Within RPBE//rev-vdW-DF2, the reaction iPr-dad* → 2 CH3CH(CH3)NCH* on Al-terminated NiAl(100) (iPr-dad: 1,4-diisopropyl-1,4-diazabutadiene) is found to have a transition-state energy relative to the adsorbed reactant of 0.72 eV and a transition-state energy referenced to the vapor-phase reactant of -1.36 eV.

Within r²SCAN, an O atom (bonded to 2 In and 1 Ga; 2.93 Å from the defect) at an O vacancy holding one H (charge +1; as H on metal; the missing O was bonded to 2 In and 1 Ga; nearest metals In at 1.8 Å, In at 2.2 Å, Ga at 2.8 Å, In at 3.2 Å and In at 3.6 Å) in amorphous multicomponent oxide with In, Ga and Zn cations in a mole ratio of 10:1:1 (remark: such values missed their lab check; a learned potential made the glass) is found to have a ¹⁷O quadrupolar coupling constant C_Q of 5.08 MHz and an asymmetry parameter η of the electric field gradient tensor of 0.35.

Within PBE0-D3(BJ)//ωB97X-D3(BJ), the gas-phase ion-pair formation e⁻ + PtCl2(PMe3) → PtCl(PMe3)⁺ + Cl⁻ + e⁻ (remark: not checked against measurements) is found to have a 0 K thermochemical limit for the reaction of 7.43 eV.

outward B diffusion at the Si-terminated (112) surface of tetragonal WSi2 (1.2 B atoms/nm², from its most stable site 2.15 to 4.3 Å deep to that up to 2.15 Å deep) was studied in r²SCAN+rVV10 on rescaled rev-vdW-DF2 geometries (remark: not checked against measurements; a lower route may have been missed; the saddle leads to a state with a displaced host atom), where its overall classical barrier height (ZPE excluded) equals 0.97 eV.

Within HISS, a Si vacancy near the interface of nitrided SiO2 on the polar faces of 4H-SiC (6.4 Å into the 4H-SiC from interface 2, the C face, (000-1), of 4H-SiC against nitrided SiO2, at a site bonded to 4 C, Fermi level at the VBM of 4H-SiC, against Si) (remark: one site in one model; not checked against measurements) is found to have a formation energy for a defect charge of -1 of 10.01 eV, a formation energy for a defect charge of -2 of 12.78 eV, a formation energy for a defect charge of -3 of 15.90 eV and a formation energy for a defect charge of -4 of 19.52 eV.

zinc blende ZnO with Y on 12.5% of the cation sites and compensating vacancies on 6.25% of the cation sites (stress-free, one quasi-random Zn39Y6O48 cell) was studied in HSE06 on r²SCAN+rVV10 geometries (remark: not checked against measurements), where its VBM relative to wurtzite, aligned at the anions equals -0.25 eV and its conduction band minimum relative to that of the wurtzite phase, anion-aligned equals -0.08 eV.

Within HSE, Sb on Zn's site in wurtzite ZnO [P63mc] (net spin 0 μB at charge +3 and 1 μB at charge +2, in a metastable form at charge +3) (remark: one charge is never the lowest (negative U); such barriers missed their lab check, and real ones can be far lower) is found to have a hole capture barrier Eb (classical, CCD, initial charge state q = +2) of 0.02 eV.

Within binary-encounter-Bethe (BEB) theory on Hartree-Fock orbitals with an ωB97M-V threshold, gaseous Si(SiMe3)Cl2 (name: dichloro(trimethylsilyl)silicon) (remark: this method missed its lab check) is found to have a total electron-impact ionization cross section at the peak of 21.0 Å².